[HSE06 ΔSCF on r2SCAN+rVV10 geometries] clean (100) surface of germanium with p(2×2) ordering of buckled dimers, C atom (in C4H10AlO; bonded to 3 H and C; one of 2 alike) of the adsorbed product of the step AlMe2(OiPr) → AlMe(OiPr)* + Me*, coverage 0.78 × 10¹⁴ cm⁻² (remark: not checked against measurements; the product may have lower forms): C 1s core-level shift (CLS) referenced to the C atom with 3 H and one C as neighbors in an isolated AlMe2(OiPr) molecule = -0.38 eV
[DD-r2SCAN] MgO (Fm-3m), Ga on Mg's site next to Li on Mg's site, in its lowest form at each charge (remark: the pair may not be bound; not checked against measurements): trace of the relaxation volume tensor for q = -2, EF at the VBM = 16.1 Å³, relaxation volume (charge state -2, electron reservoir at the CBM) = -4.6 Å³, minimum dE_f/dε over defect orientations for biaxial tensile strain in the (001) plane, q = -2, EF at the VBM = -256 meV/%, max. slope of formation energy vs. (001) biaxial tensile strain across orientational variants of the defect, q = -2, EF = VBM = -251 meV/%, minimum ∂E_form/∂ε over orientations, uniaxial tension along [110] with lateral relaxation, charge state -2, Fermi level at Ev = -126 meV/%, upper limit over orientations of the formation energy vs. tensile strain slope, uniaxial stress along [110], charge -2, Fermi energy at the valence band edge = -109 meV/%
[HSE06] single oxygen vacancy near the interface between (100)-oriented orthorhombic HfO2 and the amorphous SiO2 beneath it, distance into orthorhombic HfO2 from interface 1: 3.0 Å, site with 4 Hf bonds (remark: one site in one model): total spin magnetic moment (q = -1) = 1 Bohr magnetons, shortest Hf-Hf distance across the vacancy in charge state -1 = 3.35 Å, largest atomic Hirshfeld spin population, on Hf, charge state -1 = 0.26 Bohr magnetons
[harmonic transition-state theory on RPBE//rev-vdW-DF2] reaction H2O2* → 2 OH* on Ir(111) precovered with 2.5 Me-amd per nm², 1.61 nm² cell, Me-amd: N,N'-dimethylacetamidinate (remark: any barrier to entering the layer is left out): log10 of the reactive sticking coefficient at 300 °C, neglecting site blocking by the layer = -2.6
[r2SCAN with HSE06 band edges] Ga3AlP4 (P-43m, no. 215), Pd at the Al position, alloy with an ordered atomic arrangement (remark: such peaks were too low in GaN): emission maximum assuming radiative electron capture by a center of charge 0 = 1.14 eV
[r2SCAN+rVV10] Mg,Ta-codoped polar orthorhombic HfO2 (Pca2₁) with 3.12% Mg and 6.25% Ta on the cation sites, stress-free, Hf29Ta2MgO64 SQS supercell, one configuration: ρ = 10.389 g cm⁻³, effective polar vibrational mode frequency = 310 cm⁻¹
[PBEsol on rescaled r2SCAN geometries] Rh (Fm-3m, no. 225), cleavage through a sheet of In on Rh sites in the (111) plane, indium sheet concentration 4.0/nm², equivalent to 1 in every 4 primitive planar cells, neutral supercell, split at an interlayer distance of 2.19 Å (remark: not checked against measurements; may be of another magnetic state): relaxed W_sep (total for the two surfaces) = 4.09 J m-2
[DD-PBE0 on HSE06 geometries] wurtzite GaN, Cd at the Ga position adjacent to a Li interstitial, charge +1, spin 1/2, about Cs symmetry, nucleus: Ga with 4 N at 1.94 to 1.95 Å, 1.95 Å from the atom with the most spin (remark: the isotropic part lacks core polarization): ⁶⁹Ga isotropic hyperfine coupling = -72.5 MHz, b(⁶⁹Ga) (axial hf term, A∥ = a + 2b) = 1.61 MHz
[harmonic transition-state theory on rev-vdW-DF2] the reaction Co(CO)3(NO)* → Co(CO)2(NO)* + CO* on Si-terminated CoSi2(111) precovered with 2.7 N(CH3)2 per nm², 1.12 nm² cell (remark: this method missed its lab check on clean surfaces' barriers; any barrier to entering the layer is left out; DFT didn't follow the whole path; may be too fast, as any rise to the separated fragments isn't counted): log10 of the reactive sticking coefficient at 300 °C, neglecting site blocking by the layer = -5.6
[HSE06] rutile SnO2, Al at the Sn position adjacent to Nb at the Sn position, charge +1, spin 1/2, about Cs symmetry, nucleus: O with 1 Al at 1.93 Å and 2 Sn at 2.10 Å, 2.69 Å from the atom with the most spin, mean of 2 alike: isotropic hyperfine interaction with the oxygen-17 nucleus = -7.14 MHz, anisotropic ¹⁷O hyperfine coupling constant b (A∥ = a + 2b) = -7.81 MHz, e²qQ/h for ¹⁷O = 5.99 MHz, quadrupolar asymmetry parameter ηQ = 0.08, Voronoi spin population of the atom = 0.043 electrons, integrated s spin density inside the atomic PAW sphere = 0.001 electrons
[rev-vdW-DF2//r2SCAN+rVV10] otherwise H-covered InN(0001), reaction NH3(g) + C2H5* → NH2* + C2H6(g) (exchange with a surface group; the molecule's H atom bonds to the surface group's C atom, and the rest of the molecule stays on the surface) at a surface In atom, H on three top atoms in four, a neighbouring In bears H, 1.30 nm² cell (remark: not checked against measurements): E_ads before reaction (negative = bound) = -1.38 eV, energy of reaction between isolated reactants and isolated products = -0.71 eV, E(adsorbed products) − E(separated reactants), before desorption = -0.52 eV
[DD-r2SCAN] wurtzite BeO, B at the Be position, total magnetic moment 0 μB for q = -3 and 1 μB for q = -4, metastable configuration at q = -4 (remark: the same atoms are lower as another defect; an unsure charge correction): (-3/-4) defect level above the top of the valence band = 10.39 eV, (-3/-4) defect level below the bottom of the conduction band = 1.32 eV
[HSE06] 4H-SiC, Be at the Si position adjacent to F at the C position, 4H polytype, charge 0, spin 1/2, on the hexagonal site of Si and the quasi-cubic site of C, about C1 symmetry, nucleus: F with 2 Si at 1.85 Å, part of the defect, 2.58 Å from the atom with the most spin (remark: this charge is never the stable one; in a test radical the isotropic part was over 25% off the all-electron value): ¹⁹F hyperfine A-tensor eigenvalue with the smallest absolute value = 1382 MHz, ¹⁹F principal hyperfine coupling constant (intermediate in magnitude) = 1389 MHz, principal value of A(¹⁹F) with the largest magnitude = 1561 MHz, core-electron contribution A1c to the ¹⁹F Fermi contact term = -8.68 MHz
[rev-vdW-DF2//r2SCAN+rVV10] clean β2(2×4)-reconstructed InAs(001), reaction P2(g) → P2* (adsorption of a growth species), 2.96 nm² surface cell (remark: not checked against measurements): energy change on adsorption ΔE = -0.92 eV
[rev-vdW-DF2] atomic H adsorbed on Si-terminated NiSi2(111) precovered with 3.5 CH3 per nm², 1.15 nm² cell: shortest H–Si bond length between adsorbate and surface = 1.51 Å
[r2SCAN+rVV10] adatom–rest-atom Si(111)(2×2) dosed from the pristine state to 3.9 adsorbed HBr per nm², 1.53 nm² surface cell (remark: a rebuilt layer, which a real surface needn't reach; from a provisional projection): mean ICOHP of the intact Si–Si back bonds before modification, for surface Si bonded to 1 Br of the added atoms = -5.07 eV, mean ICOHP of the intact Si–Si back bonds after modification, for surface Si bonded to 1 added Br = -5.46 eV
[r2SCAN-D4//ωB97X-D3(BJ)] gas-phase protolysis SiH(N(CH3)2)3 + PH3 → CH3N(CH3)SiH(PH2)N(CH3)CH3 + HN(CH3)2: molar reaction enthalpy ΔrH at T = 298 K = 48.6 kJ mol⁻¹
[HISS] F on O's site in amorphous In-Ga-Zn oxide (In:Ga:Zn = 3:1:1), at an O site originally bonded to Zn at 2.00 Å, Zn at 2.06 Å, In at 2.12 Å, In at 2.21 Å (remark: a learned potential made the glass; not checked against measurements; one site in one model): Fermi level, counted upwards from the conduction band minimum, at which the ion takes two electrons and parts into a neutral O vacancy and a distant ion (charge +1) = 0.68 eV
[PBEsol ΔSCF on r2SCAN+rVV10 geometries] clean (110) surface of copper, surface Cu atom (bonded to H and 7 Cu, and to Si of the adsorbate; 0.1 Å above the adsorbate-free surface's top heavy atom; one of 2 alike) beside the adsorbed product of the step SiH2Cl2 → SiH2Cl* + Cl*, coverage 0.93 × 10¹⁴ cm⁻² (remark: its lab check passed, but had no case like this; the product may have lower forms): Cu 2p3/2 binding energy (referenced to the Fermi level, calibrated to one measured line) = 933.07 eV, ΔEB(Cu 2p3/2) relative to the substrate line = 0.26 eV
[CCSD(T)//ωB97X-D3(BJ)] gas-phase dissociation Ni(CO)(PMe3) → Ni(PMe3) + CO (remark: not checked against measurements; some of this molecule's thresholds have a large triples correction; a ground state's spin is unsure): BDE at 0 K = 2.27 eV
[PBE0-D3(BJ)/SMD//B3LYP-D4] scission of the B–O bond in the borosilicate glass model cluster B(OH)2-OSi(OH)3 by aqueous OH⁻, 1 further explicit water, etchant at 1 mol/L, associative path (remark: this method missed its lab check; with so few waters the barrier may be far off): Gibbs free energy barrier at 25 °C (largest rise from the reactants or any preceding minimum) = 51.6 kJ mol⁻¹, log₁₀(k_TST/s⁻¹) per bond (25 °C, [etchant] = 1 M) = 3.8
[PBEsol on HSE06 geometries] baddeleyite-type HfO2, La at the Hf position adjacent to Si at the Hf position, charge 0, spin 1/2, about C1 symmetry, nucleus: Hf with 7 O at 2.01 to 2.33 Å, 2.11 Å from the atom with the most spin (remark: a lower, rearranged state exists; the isotropic part lacks core polarization): A_iso(¹⁷⁷Hf) = -10.6 MHz, dipolar ¹⁷⁷Hf hyperfine coupling constant T (A∥ = a_iso + 2T) = 0.48 MHz
[rev-vdW-DF2] decomposition of chemisorbed or physisorbed Hf(NH3)Br to surface-bound Hf(NH2)Br and H on Hf/N-terminated HfN(100) (remark: the barrier may be too low, as DFT didn't follow the whole path): TS N···H distance (bond cleavage) = 1.28 Å, transition-state imaginary-mode wavenumber with immobile slab atoms, sign dropped = 1178 cm⁻¹, net atomic Bader charges summed over the adsorbate in the transition state = -0.13 e, ZPE difference between transition state and initial state = -0.18 eV
[r2SCAN+rVV10] amorphous SiO2 with 4.1 OH groups/nm², surface O atom (bonded to Si; accepting an H bond from O; 0.7 Å below the adsorbate-free surface's top heavy atom) beside intact adsorbed OH, coverage 0.69 × 10¹⁴ cm⁻² (remark: one small patch, and a learned potential made the glass; the surface is metastable, as it has a lower form; a bond of the surface opens): internuclear distance of the oxygen-silicon bond = 1.65 Å, length of the hydrogen bond accepted from oxygen, measured between H and the acceptor = 1.80 Å
[r²SCAN] Ga7AlAs8 (F-43m), interstitial P, an ordered alloy: P–Ga nearest-neighbour bond length for charge +1 = 2.22 Å, P–Ga nearest-neighbour bond length for charge 0 = 2.29 Å, P–Ga nearest-neighbour bond length for charge -1 = 2.24 Å
[r²SCAN] V_O+NH defect near the interface of a GeO2 layer on Ge(001), at a depth of 0.4 Å in amorphous GeO2 from interface 1 (remark: one site in one model; this method missed its lab check): N–H bond length in charge state 0 = 1.018 Å, harmonic N-H stretch frequency at charge 0 = 3473 cm⁻¹, anharmonic ν̃(N–H) stretch, charge state 0 = 3326 cm⁻¹, harmonic N-D stretching-mode wavenumber in the 0 charge state = 2538 cm⁻¹, anharmonic N-deuterium stretching vibrational frequency in the 0 charge state = 2459 cm⁻¹
[LAK on r2SCAN geometries] ZnTe (F-43m) with I on 3.12% of the Te sites (5.6×10²⁰ cm⁻³), periodic array of neutral dopants, at the undoped r2SCAN+rVV10 lattice, no spin-orbit coupling (remark: not checked against measurements): CBM-referenced L-valley energy of the dopant-free host = 0.255 eV, doping-induced change in the conduction valley offset EL − Ec = 0.021 eV
[binary-encounter-Bethe (BEB) theory on G0W0 levels//ωB97X-D3(BJ)] gaseous AlH2(NHtBu), name: (tert-butylamido)dihydridoaluminium (remark: this method missed its lab check): peak total electron-impact ionisation cross-section = 18.1 Å²
[CCSD(T)//ωB97X-D3(BJ)] gaseous MgCp(NHMe), name: (cyclopentadienyl)(methylamido)magnesium (remark: not checked against measurements): vertical ionisation energy (VIE) = 7.67 eV, IE_ad = 7.40 eV
[HSE06] c-BN, C at the B position adjacent to a H interstitial, charge +1, spin 1/2, about C3v symmetry, nucleus: N with 1 H at 1.04 Å and 3 B at 1.53 Å, 2.31 Å from the atom with the most spin: l = 1 component of the spin population in the atom's PAW sphere = 0.171 electrons
[r2SCAN ΔSCF on r2SCAN+rVV10 geometries] clean wurtzite ZnO(10-10), surface Zn atom (bonded to 3 O, and to O of the adsorbate; level with the adsorbate-free surface's top heavy atom; one of 4 alike) beside the adsorbed product of the step Ti(OiPr)4 → Ti(OiPr)3* + OiPr*, coverage 0.75 × 10¹⁴ cm⁻² (remark: its lab check passed, but had no case like this; its calibration, in a metal, may not carry over; the product may have lower forms): Zn 2p3/2 binding energy (referenced to the vacuum level of the adsorbate-free surface, calibrated to one measured line) = 1026.28 eV
[PBEsol on rescaled r2SCAN geometries] an extra N atom in amorphous Ru72B28, in one cell, at the most stable site, with nearby atoms Ru 1.95, Ru 1.97, Ru 1.98, Ru 1.98, Ru 2.49 Å away, without zero-point energy (remark: not checked against measurements; a learned potential made the glass): incorporation energy per atom at the most stable site (N2 gas reference) = 0.07 eV